[r2SCAN] NiSi64 (P-43m): ρ = 2.39 g/cm3